{"formula": "Ti2VC3", "sg": "No. 71", "xc": "LDA", "cell volume per atom [Å^3/atom]": 9.3}